DFT (PBEsol) predicts that I substituting for S in NaLiH2S2 (C2) (1 in 8) (remark: doubtful) has a net magnetic moment of the simulation cell (spin only) of 0.333 Bohr magnetons.
EV93 predicts that Sn substituting for Al (site 1 of 2) in CaAl2O4 (P21/m) (1 in 8) has a net magnetic moment of the simulation cell (spin only) of 0.997 Bohr magnetons and a maximum site-projected spin moment of 0.327 Bohr magnetons.
DFT (PBEsol) predicts that a neutral Al vacancy (site 2 of 2) in montebrasite (LiHAlPO5) (simulation box of 36 atoms) has a net magnetic moment of the simulation cell (spin only) of 3 Bohr magnetons.
DFT (r2SCAN) predicts that Cr substituting for Ge (site 2 of 2) in Ge3N4 (P31c) (1 in 12) has a net magnetic moment of the simulation cell (spin only) of 2 Bohr magnetons.
DFT (PBEsol) predicts that a neutral Li vacancy (next to 3 Sb) in Li6AsSb (P-6m2) (24-atom cell) (remark: doubtful) has a net magnetic moment of the simulation cell (spin only) of 0.086 Bohr magnetons and a maximum site-projected spin moment of 0.010 Bohr magnetons.
r2SCAN+rVV10 predicts that Sn-site Ga in monoclinic Cs2Au2SnS4 (No. 15) (1 out of 4) has a net magnetic moment of the simulation cell (spin only) of 1 Bohr magnetons and a maximum site-projected spin moment of 0.294 Bohr magnetons.
AM05 gives Sr-site Lu in rhombohedral SrPdBi2O6 (No. 146) (1 out of 4) (remark: doubtful) a net magnetic moment of the simulation cell (spin only) of 0.458 Bohr magnetons and a maximum site-projected spin moment of 0.077 Bohr magnetons.
DFT (PBEsol) gives a neutral O vacancy (site 2 of 4) in La3CuO6 (Cmc21) (40-atom cell) a net magnetic moment of the simulation cell (spin only) of 6 Bohr magnetons and a maximum site-projected spin moment of 0.785 Bohr magnetons.